DFT results

4H-SiC (P6_3mc), Ge–Al complex (Ge(Si)–Al(Si)), 4H polytype, charge 0, spin 1/2, on the hexagonal site of Si and the hexagonal site of Si, about C1 symmetry, nucleus: C with 3 Si at 1.88 Å and 1 Ge at 1.98 Å, 6.3 Å from the atom with the most spin by HSE06 hybrid DFT (remark: probably depends on the cell's size) => principal ¹³C hyperfine coupling constant of smallest magnitude -2.77 MHz, A(¹³C) principal value (second largest in magnitude) -2.87 MHz, ¹³C hyperfine principal value Azz (largest in magnitude) 24.9 MHz, core spin-polarisation contribution to the ¹³C Fermi contact term -10.7 MHz
diamond (C), substitutional Nb atom (Nb(C)), charge 0, spin 1/2, about D2d symmetry, nucleus: C with 4 C at 1.54 to 1.56 Å, 2.95 Å from the atom with the most spin, mean of 8 alike by HSE06 hybrid DFT => principal ¹³C hyperfine coupling constant of smallest magnitude 1.52 MHz, A(¹³C) principal value (second largest in magnitude) 1.71 MHz, ¹³C hyperfine principal value Azz (largest in magnitude) 3.69 MHz, core spin-polarisation contribution to the ¹³C Fermi contact term 0.17 MHz